* Ga2AlP3 [I-4m2], (100) slab: DFT (r2SCAN) surface energy 0.96 J/m^2
* MgZrGa2 [P4/mmm], (311) surface: DFT (r2SCAN) surface energy 1.32 J/m^2
* Cu3Mo2O8(OH)2 [P-1], (110) slab: r2SCAN+U surface energy 0.37 J/m^2
* Ti [P4132], (111) surface: DFT (r2SCAN) surface energy 1.93 J/m^2; vs experimental value: Ti (P63/mmc): mean surface energy 1.7 J/m²
* PdSi26C27 [F-43m], (311) slab: DFT (r2SCAN) surface energy 3.53 J/m^2
* CuHgTe2 [I-42d], (102) surface: r2SCAN+rVV10 surface energy 0.44 J/m^2
* monoclinic LaVO4, (130) slab: DFT (r2SCAN) surface energy 0.65 J/m^2
* SrPd3Bi2 [C2/m], (11-3) slab: DFT (r2SCAN) surface energy 0.72 J/m^2
* HfNi2Al5 [I4/mmm], (116) slab, nonmagnetic calculation: DFT (r2SCAN) surface energy 1.84 J/m^2
* HfZr2 [P6/mmm], (11-21) slab: DFT (r2SCAN) surface energy 2.03 J/m^2
* Nb48InSi15 [P1], (010) slab: DFT (r2SCAN) surface energy 2.42 J/m^2
* chalcopyrite AgInSe2 [I-42d], (102) slab: r2SCAN+rVV10 surface energy 0.49 J/m^2